orthorhombic NbPd4Pt (#65)
functional: r2SCAN+D3(BJ)-ATM
electronic density of states near the Fermi level (within about 0.4 eV): 0.653 states/eV per atom

YScZnIn (F-43m)
functional: r2SCAN+rVV10
electronic density of states near the Fermi level (within about 0.2 eV): 0.678 states/eV per atom
Fermi-surface average of v_F: 3.426 10⁵ m/s

monoclinic Ag2CdSeSiTe3 (#8)
functional: r2SCAN+D3(BJ)
electron band mass: 0.10 mₑ

Cs2Li2HfSe4 (C222)
functional: HSE06
calculated widest gap in the density of states around E_F: 3.484 eV
calculated E_LUMO − E_HOMO: 3.484 eV

monoclinic Bi12IS23 (#8)
functional: MS-PBEl
maximum local spin moment: 0.363 Bohr magnetons

Sr2TaNbO6 (Fm-3m)
functional: r2SCAN
refractive index n (λ = 193 nm): 2.523

orthorhombic AlBi4PbSr2 (#51)
functional: HSE06
electronic density of states near the Fermi level (within about 0.4 eV): 0.414 states/eV per atom

trigonal Al3Zn2(11-20) surface (#164), film thickness 9.8 Å
functional: HSE06
remark: doubtful: it includes the strain energy of another functional's geometry
surface energy γ: 0.88 J/m^2

tetragonal BaIn6Zn (#123), neutral H interstitial defect, 32 atoms/cell
functional: HISS
electronic density of states near the Fermi level (within about 0.4 eV): 0.240 states/eV per atom

Fe5CoPt4 (Pmmm)
functional: EAM (force field)
atomic volume: 12.5 A^3/atom

tetragonal Mo2PtTi3(110) surface (#123), film thickness 4.4 Å
functional: HSE06
remark: doubtful: it includes the strain energy of another functional's geometry
surface energy γ: 2.37 J/m^2

trigonal InPdU (#157), neutral In monovacancy, 27 atoms/cell
functional: PBEsol
electronic density of states near the Fermi level (within about 0.4 eV): 2.238 states/eV per atom
spin polarization near E_F: 67.19 %
total magnetic moment per cell: 21.43 Bohr magnetons
maximum local spin moment: 2.137 Bohr magnetons

ZrCrTa2C4 (C2/m)
functional: HSEsol
calculated bandgap: 0.00 eV

Co2PdNi (P-6m2), (11-20) surface, 3.8 Å film
functional: PBEsol
surface energy γ: 2.41 J/m^2

trigonal As2Cd2Ra(11-20) surface (#164), film thickness 4.5 Å
functional: PBEsol
electron affinity (EA): 3.07 eV

orthorhombic Au14CuGe (#38), neutral Au monovacancy (site 1 of 7), 32 atoms/cell
functional: r2SCAN
electronic density of states near the Fermi level (within about 0.4 eV): 0.321 states/eV per atom

orthorhombic Ba3O8PbV2 (#38)
functional: PBEsol
net spin moment: 0.11 μ_B/atom

Ba3In2O6 (I4/mmm), Zr substituting for In, 1 in 6
functional: r2SCAN+SOC
remark: doubtful: it includes the strain energy of another functional's geometry
substitutional energy: -5.02 eV

Mg4In5Ga, (001) film, about 14 Å thick (on the ordered crystal's own axes), with Pb for the outermost In
functional: BEEF-vdW
calculated bandgap: 0.00 eV

CdI2, substitutional Zn impurity at the Cd site in a sheet, 1/16 substitution
functional: HISS
calculated widest gap in the density of states around E_F: 3.833 eV
calculated E_LUMO − E_HOMO: 3.833 eV

tetragonal NbRh3Ti2(110) surface (#123), film thickness 4.1 Å
functional: PBEsol
work function Φ: 4.29 eV

tetragonal AlCa2Ni3Si4 (#115), neutral Ni monovacancy (5-fold site), 30 atoms/cell
functional: HISS
electronic density of states near the Fermi level (within about 0.4 eV): 0.290 states/eV per atom

Ca2CdAsSb (Cmc21), (100) surface, 8.8 Å film
functional: HSEsol
electron affinity (EA): 2.90 eV

hexagonal Ge2Ru3Sc3Si (#189), neutral antisite Si on the Ru sublattice, 27 atoms/cell
functional: rev-vdW-DF2
electronic density of states near the Fermi level (within about 0.4 eV): 0.398 states/eV per atom

tetragonal In2S4Zn (#111)
functional: LDA
electron band mass: 0.17 mₑ

Zr4GaPN2 (P-6m2), neutral Ga-on-N antisite, 32-atom cell
functional: PBEsol
electronic density of states near the Fermi level (within about 0.4 eV): 0.294 states/eV per atom

orthorhombic EuIrSn2(001) surface (#63), film thickness 3.7 Å
functional: PBEsol
electronic density of states near the Fermi level (within about 0.2 eV): 1.095 states/eV per atom
spin polarization near E_F: 18.07 %
maximum local spin moment: 6.769 Bohr magnetons

monoclinic ordered Mg0.25Zn0.75O (#11), substitutional N impurity at the O site (next to 3 Mg and 3 Zn), 1/16 substitution
functional: PBEsol
total magnetic moment per cell: 1 Bohr magnetons
maximum local spin moment: 0.391 Bohr magnetons

tetragonal AgAu5 (#123)
functional: HSE06
electronic density of states near the Fermi level (within about 0.4 eV): 0.243 states/eV per atom

monoclinic Pd2Pt2Sn(100) surface (#12), film thickness 9.4 Å
functional: HSE06
calculated bandgap: 0.00 eV

tetragonal CuGa4Y5(110) surface (#123), film thickness 9.8 Å
functional: r2SCAN+SOC
remark: doubtful: it includes the strain energy of another functional's geometry
surface energy γ: 1.07 J/m^2

Hg2Zn3S4Se (Cm), (010) surface, 3.9 Å film
functional: r2SCAN+D4
remark: doubtful: it includes the strain energy of another functional's geometry
surface energy γ: 0.39 J/m^2